{"formula": "Cs₂NaCrF₆(110) surface", "sg": "Fm3̄m, cubic", "case": "9.2-Å-thick slab", "xc": "r²SCAN+rVV10", "net magnetic moment μ [μ_B/atom]": 0.30}
{"formula": "BaCa3Ru4O12", "sg": "Pm", "xc": "DFT-r2SCAN", "remark": "doubtful", "net magnetic moment μ [μ_B/atom]": 0.40}
{"formula": "Zr₃Cr₂N₅(100) surface", "sg": "C2/m, monoclinic", "case": "8.8-Å-thick slab", "xc": "DFT-r2SCAN", "net magnetic moment μ [μ_B/atom]": 0.70}
{"formula": "VInF₃(010) surface", "sg": "C2/m, monoclinic", "case": "8.0-Å-thick slab", "xc": "vdW-DF", "net magnetic moment μ [μ_B/atom]": 0.50}
{"formula": "MnAuZn₂(100) surface", "sg": "I4̄m2, tetragonal", "case": "6.0-Å-thick slab", "xc": "DFT-r2SCAN", "net magnetic moment μ [μ_B/atom]": 1.10}
{"formula": "Fe₆Pt₅Ni(001) surface", "sg": "Immm, orthorhombic", "case": "16.9-Å-thick slab", "xc": "DFT-r2SCAN", "net magnetic moment μ [μ_B/atom]": 1.80}
{"formula": "MnCo₅Ga₄(110) surface", "sg": "P4/mmm, tetragonal", "case": "6.0-Å-thick slab", "xc": "DFT-PBEsol", "net magnetic moment μ [μ_B/atom]": 0.45}
{"formula": "Zr8Sn", "case": "(110) film, about 14 Å thick ({100} on the underlying cubic axes), with Ti for the outermost Zr", "xc": "HSEsol", "net magnetic moment μ [μ_B/atom]": 0.66}
{"formula": "HfVO₄", "sg": "P2/c, monoclinic", "xc": "DFT-PBEsol", "net magnetic moment μ [μ_B/atom]": 0.17}
{"formula": "Pt2NiAg", "sg": "R-3m", "case": "(11-20) surface, 4.1 Å film", "xc": "DFT-r2SCAN", "net magnetic moment μ [μ_B/atom]": 0.52}
{"formula": "ordered Fe₂Co₃Al₀.₅Ga₀.₅", "sg": "C2/m, monoclinic", "xc": "DFT-PBEsol", "net magnetic moment μ [μ_B/atom]": 1.58}
{"formula": "Eu₂CN₂Cl₂(100) surface", "sg": "C2/m, monoclinic", "case": "9.4-Å-thick slab", "xc": "LDA+U", "net magnetic moment μ [μ_B/atom]": 2.00}